According to PBE0, a phosphorus dopant on a sulfur site (next to 3 Ga) in ordered In<sub>0.5</sub>Ga<sub>0.5</sub>S (P-6m2) (6.25% P substitution) has a calculated widest band gap in the vicinity of the Fermi level of 1.268 eV and a calculated E<sub>gap</sub> (HOMO-LUMO) of 0.000 eV.
At the PBE level, the (11-20) surface of In1 Pb1 Te2 (R-3m) (6.8 Å slab) shows a work function φ of 4.56 eV.
At the PBE level, Al2 Cu1 (P-3m1) shows a N(E) within ~0.4 eV of E<sub>F</sub> of 0.273 states/eV per atom.
According to SevenNet-l3i5 (machine-learned potential), ordered LiAl<sub>0.75</sub>Ga<sub>0.25</sub>O<sub>2</sub> (P1) has a modulus of rigidity (Hill average) of 52.56 GPa, a VRH-averaged elastic modulus E of 131.8 GPa, a frequency of the highest optical mode at Γ in the computed cell of 777.2 cm-1, a mixing energy relative to LiGaO<sub>2</sub> and LiAlO<sub>2</sub> in the Pna21 structure of 2.481 meV per atom, a VRH Poisson's ratio of 0.254 and a longitudinal acoustic velocity (polycrystalline average) of 7.301 km/s.
According to RPBE, the (110) surface of ZB indium monoarsenide (8.8 Å slab) (remark: doubtful: it includes the strain energy of another functional's geometry) has a surface energy γ of 0.34 J m⁻². When it is measured, the surface energy is 0.43 J/m² (single crystal, (110) face, indentation).
According to r2SCAN+rVV10, Ga substituting for Pt (site 2 of 3) in IrPt3Si4 (Pm) (16.7% Ga) has a N(E) within ~0.4 eV of E<sub>F</sub> of 0.230 states/eV per atom.
According to PBE, a neutral vacant scandium site in ordered Sc<sub>0.25</sub>In<sub>0.25</sub>Al<sub>0.5</sub>N (P2/m) (cell size N<sub>atoms</sub> = 32) has a calculated widest band gap in the vicinity of the Fermi level of 1.967 eV and a calculated E<sub>gap</sub> (HOMO-LUMO) of 0.000 eV.
At the WC level, the (110) surface of Ru2GeSi (P4/mmm) (6.3 Å film) (remark: doubtful: it includes the strain energy of another functional's geometry) shows a surface energy γ of 1.70 J m⁻².
At the PBEsol level, K1 Li4 Nb1 O5 (P-1) shows a ΔH<sub>f</sub> of -2.31 eV per atom.
According to MS2, ordered Hf<sub>0.5</sub>Zr<sub>0.5</sub>GeO<sub>4</sub> (I-4m2) has a harmonic mean of the directional hole effective masses of 2.414 m_0.
At the PBEsol level, a neutral vacant chromium site in zinc chromite (ZnCr<sub>2</sub>O<sub>4</sub>) (Fd-3m) (cell size N<sub>atoms</sub> = 28) (remark: not the ground state) shows a net magnetic moment of the simulation cell (spin only) of 18 μB and a largest atomic spin magnetic moment of 2.758 μB.
According to PBEsol, titanium monoaluminide (TiAl) (P-6m2) has a ΔH<sub>f</sub> of -0.25 eV per atom. In experiments on TiAl (P4/mmm), the formation enthalpy is -0.3773 eV/atom (298 K).
According to PBEsol, ordered CdSe<sub>0.25</sub>S<sub>0.75</sub> (P-43m) has a B<sub>0</sub> of 59 GPa.
At the PBEsol level, the (001) surface of B20 manganese silicide (9.0 Å slab) (remark: doubtful: it includes the strain energy of another functional's geometry) shows a surface energy γ of 2.43 J m⁻².
According to HSE06@PBE, the (001) surface of baddeleyite-type hafnium(IV) oxide (10.5 Å slab) has an ionization energy of 8.45 eV.
At the PBE level, the (0001) surface of A-type scandium sesquioxide (16.6 Å slab) shows an ionization energy of 6.87 eV.
According to r2SCAN, ordered SnSe<sub>0.5</sub>S<sub>0.5</sub> (P4/mmm) has an average volume per atom of 25.8 A^3/atom.
At the r2SCAN level, Al6P2As3Sb (Cm) shows a harmonic mean of the directional hole effective masses of 0.330 m_0.
At the PBEsol level, the (0001) surface of corundum divanadium trioxide (R-3c) (7.1 Å slab) (remark: doubtful) shows a magnetization M of 0.19 μB per atom.
According to PBEsol, Ge2 N2 O1 (Cmc2<sub>1</sub>) has a calculated E<sub>gap</sub> of 2.76 eV.
According to r2SCAN+SOC, the (110) surface of PbBi (P4/mmm) (15.0 Å film) has a surface energy γ of 0.30 J m⁻².
At the PBEsol level, Cs2 F1 Ga1 H5 Li1 (Cm) (remark: doubtful) shows a harmonic mean of the directional hole effective masses of 0.881 m_0.
According to PBE, the (11-20) surface of C1 N1 Nb2 (P3m1) (9.8 Å slab) has a N(E) within ~0.2 eV of E<sub>F</sub> of 0.564 states/eV per atom.
At the PET-OMat-S (machine-learned potential) level, L12 Pd<sub>3</sub>Pt shows a B<sub>0</sub> of 181 GPa.
According to PBE, the (001) surface of aluminium (Al) (Fm-3m) (4.0 Å slab) (remark: doubtful: the k-mesh, or the interpolation on it, may be too coarse) has a N(E) within ~0.2 eV of E<sub>F</sub> of 0.427 states/eV per atom.
According to HSE06@PBE, HgZn5Se6 (Pm) has a calculated widest band gap in the vicinity of the Fermi level of 1.556 eV and a calculated E<sub>gap</sub> (HOMO-LUMO) of 1.556 eV.
At the PBE level, Te substituting for As (site 1 of 2) in Al3As2Sb (P3m1) (1 in 8) (remark: doubtful) shows a ΔE<sub>sub</sub> of 0.91 eV.
According to HSE06+D3(BJ), the (110) surface of chalcopyrite cadmium germanium diarsenide (4.2 Å slab) has an electron affinity χ of 4.16 eV.
According to PBE, the (111) surface of L12 Fe<sub>3</sub>Pd (6.5 Å slab) has a work function φ of 4.72 eV.
At the RPBE+D3 level, Si substituting for B (next to 6 B) in B6As (R-3m) (1 in 24) shows a calculated widest band gap in the vicinity of the Fermi level of 2.041 eV and a calculated E<sub>gap</sub> (HOMO-LUMO) of 0.000 eV. Experimentally, undoped B6As (R-3m) has a band gap of 3.2 eV.
According to LDA, the (100) surface of ordered Ga<sub>0.5</sub>Al<sub>0.5</sub>As (C2) (14.2 Å slab) has a calculated minimum direct energy gap of 0.868 eV.
According to PBE, a neutral vacant arsenic site in As1 B2 Sb1 (R3m) (cell size N<sub>atoms</sub> = 28) has an average displacement of first-nearest-neighbor atoms away from the defect site of 0.232 Å and a maximum atomic displacement in the host lattice of 0.318 Å.